{"formula": "aluminum", "sg": "Fm-3m, no. 225", "case": "Ru randomly substituted for Al, 5.8 for every 100 atomic sites of the perfect crystal", "xc": "PBEsol", "shortest distance from Ru to the nearest Ru [Å]": 3.05, "shortest distance from Ru to the nearest Al [Å]": 2.60, "shortest distance from Al to the nearest Al [Å]": 2.57}